When Al substituting for Ga complexed with F at an interstitial site (Al_Ga–F_i) in InGaZnO4 (No. 10) (ordered cations, spin moment of 3 μB in the +2 charge state and 2 μB in the +1 charge state) is calculated with DFT-r2SCAN (remark: the same atoms are lower as another defect; one charge would lose its carrier to a band; depends on the cell's size; from an extrapolated curve; such barriers missed their lab check, and real ones can be far lower), the hole capture barrier Eb (classical, CCD, initial charge state q = +1) is 0.37 eV.
When the etch step COF2(g) → COF (on 1 Al and 1 O) + F (on 1 Al), with the surface's O-Al parted (COF2 breaking its C-F bond) on adsorbate-free amorphous Al2O3 (1.11 nm² surface cell) is calculated with r2SCAN+rVV10 (remark: not checked against measurements; one patch of a glass that a learned potential made; the path starts from an adduct; the saddle covers only a later part of the step), the activation energy from the adsorbed state is 0.03 eV and the energy of the transition state with respect to the infinitely separated reactants is -1.76 eV.
When an O atom (bonded to 1 In, 1 Ga and 1 Zn; 3.54 Å from the defect) at an O vacancy (charge 0; the missing O was bonded to 1 In and 2 Zn; nearest metals Zn at 1.6 Å, Zn at 1.7 Å, In at 1.8 Å, Zn at 2.8 Å and In at 3.0 Å) in amorphous indium gallium zinc oxide with an atomic ratio of In:Ga:Zn = 1:1:4 is calculated with LAK on r2SCAN geometries (remark: such values missed their lab check; a learned potential made the glass), the ¹⁷O quadrupole coupling C_Q (eQV_zz/h) is 4.25 MHz.
When an H interstitial near the Al2O3/Al0.25Ga0.75N(0001) interface (4.6 Å into amorphous Al2O3 from interface 2, N face (000-1) of Al0.25Ga0.75N against Al2O3, bonded to 1 O at charge +1 and to 2 Al at charge -1) is calculated with DFT-HSE06 (remark: one site in one model; a metastable level; this method missed its lab check; includes rebonding), the ET,vert(0→-1) − EV(Al0.25Ga0.75N) is 3.59 eV, the E_relax after vertical transition (0 → -1) is 2.15 eV and the ΔQ between the relaxed geometries of charge states 0 and -1 is 3.1 amu^½ Å.
We ran r2SCAN on HSE06 geometries on Ga substituting for Hf complexed with Ti substituting for Hf (Ga_Hf–Ti_Hf) in HfZrO4 (No. 7) (polar orthorhombic phase, Hf and Zr in alternate (001) planes, charge 0, spin 1/2, about C1 symmetry, nucleus: O with 2 Hf at 2.06 to 2.13 Å and 1 Zr at 2.17 Å, 4.77 Å from the atom with the most spin) (remark: a lower, rearranged state exists; in a test radical the isotropic part was over 25% off the all-electron value) and found that its ¹⁷O Fermi contact term is -8.05 MHz and its anisotropic ¹⁷O hyperfine coupling constant b (A∥ = a + 2b) is -6.80 MHz.
When C6H6 adsorbed on the Si/Ti-terminated Ti5Si3(0001) surface is calculated with optB88-vdW//rev-vdW-DF2 (remark: the same calculation in rev-vdW-DF2 missed its lab check on binding energies; the program warned about an electronic state), the adsorption Gibbs free energy ΔG_ads(T, p) at T = 200 °C and p = 10 Pa, harmonic approximation is -0.59 eV, the adsorption Gibbs free energy ΔG_ads(T, p) at T = 300 °C and p = 10 Pa, harmonic approximation is -0.33 eV and the adsorption Gibbs free energy ΔG_ads(T, p) at T = 400 °C and p = 10 Pa, harmonic approximation is -0.08 eV.
We ran RPBE//r2SCAN+rVV10 on the reaction Sn(SCH3)4* → Sn vacancy + Sn(SCH3)4(g) at a top Sn atom (originally bonded to 5 O and 1 F) on fluorinated (110) surface of rutile SnO2 bearing 9.3 F atoms per nm² (1.29 nm² surface cell) (remark: not checked against measurements; a state may be metastable; sensitive to the slab's thickness) and found that its etch product desorption energy is -0.26 eV.
We ran r2SCAN on HSE06 geometries on Ca substituting for Al complexed with Li substituting for Al (Ca_Al–Li_Al) in AlN (charge 0, spin 1/2, about C1 symmetry, nucleus: N with 1 N at 1.39 Å, 2 Al at 1.99 to 2.01 Å, 1 Li at 2.04 Å and 1 Ca at 2.48 Å, with the most spin) and found that its site spin magnetisation (Voronoi-cell integration) is 0.401 electrons.
When Mg at an interstitial site (Mg_i) in zinc-blende BN (charge state q = 0) is calculated with HSE06 (partly with r2SCAN force constants) + T-matrix and Boltzmann transport (remark: the same calculation in r2SCAN missed its lab check; from a small supercell, whose images affect the defect strongly), the lattice heat conductivity for 1 × 10¹⁷ defects per cubic centimetre at 300 K is 900 W/m-K, the phonon thermal conductivity at 300 K and a defect density of 1 × 10¹⁸ cm⁻³ is 860 W/m-K, the lattice thermal conductivity κl (300 K, 1e19 defects/cm³) is 637 W/m-K and the 300 K lattice thermal conductivity at a defect density of 1E20 cm-3 is 273 W/m-K.
We ran r2SCAN molecular dynamics on one impact of a neutral 25 eV Ar atom on α-quartz SiO2(0001) with 9.7 geminal silanols per nm² after 6.3 OH per nm² were exchanged for F (at normal incidence, lateral offsets 0.42 Å from F at the top and 1.70 Å from H 0.1 Å down from the top, surface at 0 K) (remark: one trajectory, not a mean) and found that its largest depth attained by Ar along the inward normal from the uppermost host atom (negative above it) is 0.27 Å, its minimum projectile–F separation during the impact is 1.57 Å, its minimum projectile–H separation during the impact is 1.95 Å, its minimum projectile–O separation during the impact is 2.24 Å and its minimum projectile–Si separation during the impact is 2.51 Å.
When an O atom (bonded to 3 Ga; to 4 Ga without the defect; 3.36 Å from the defect) at an O vacancy holding two H (charge 0; as two H on metals; the missing O was bonded to 1 In and 2 Ga; nearest metals Ga at 2.0 Å, In at 2.0 Å, Ga at 2.4 Å, Ga at 3.0 Å and Ga at 3.2 Å) in amorphous In-Ga oxide (In:Ga = 1:5) is calculated with LAK on r2SCAN geometries (remark: such values missed their lab check; a learned potential made the glass), the ¹⁷O quadrupole coupling C_Q (eQV_zz/h) is 4.28 MHz.
When W_3 on bare Si(100)-p(2×2) featuring buckled surface dimers, no passivation (lowest-energy structure found, unreacted with the surface) is calculated with r2SCAN+rVV10 (remark: this method missed its lab check; may include a change of the surface itself; an atom lies within the surface; the intact adatom is only metastable; rests on an intact structure that is metastable against reacting with the surface), the energy gain per atom on clustering of isolated adatoms (positive if clustering is favorable) is 0.43 eV.
We ran r2SCAN+rVV10//rev-vdW-DF2 on the reaction Al(CH3CH(CH2)CH3)3Cl* + NiCl* → Al(CH3CH(CH2)CH3)2Cl* + Ni(CH3CH(CH2)CH3)Cl* on Al-terminated NiAl(100) (remark: the same calculation in rev-vdW-DF2 missed its lab check) and found that its ETS − EIS, with the reactants adsorbed separately as the initial state is 0.66 eV.
When the cleavage by aqueous HF of the Ta–N bond in a TaO(OH)2-NHTaO(OH)2 cluster modeling the oxidized surface of tantalum nitride (pathway with the entering group first bound to the metal, at 1 M etchant with 3 more explicit waters) is calculated with B3LYP-D4/C-PCM (remark: this method missed its lab check; the metal has fewer neighbors than in many solids, so may react far more easily than its film; the metal may hold too few waters; ωB97M-V's barriers on metals are below measured ones; forms with a further bridge, which can be much lower, were left out), the increase in Gibbs energy at 25 °C across the pair of points setting the barrier in ωB97M-V is 42.9 kJ/mol.
When a Ga atom (bonded to 4 O at 1.82 to 1.89 Å) (the 2nd highest in coupling of 3 such) in amorphous indium gallium zinc oxide with an atomic ratio of In:Ga:Zn = 1:2:1 (defect-free, melt-quenched sample 6) is calculated with HSE06 on r2SCAN geometries (remark: such values missed their lab check; a learned potential made the glass), the ⁷¹Ga QCC (C_Q) is 14.5 MHz.
We ran r2SCAN+rVV10 on the reaction As(CH3)3(g) → As(CH3)2* + CH3* (dissociative adsorption; As(CH3)2 goes to the As atom and CH3 to the Al atom) at two bonded surface atoms (bare Al and bare As) on clean AlAs(110) surface (1.36 nm² supercell) (remark: charges from the smooth valence density) and found that its q_Bader of the atoms that came from the gas, at the transition state is -0.34 e and its adsorbed-product Bader charge summed over the atoms from the gas is -0.62 e.